Calculated properties

| Formula | Theory | Remark | Segregation energy from the energetically most favorable site in bulk molybdenum (negative if exothermic) [eV] |
|---|---|---|---|
| Nb diffusion along the Σ13 (431)[-111] symmetric tilt grain boundary in bcc Mo | RPBE | the same calculation in r2SCAN missed its lab check | -0.26 |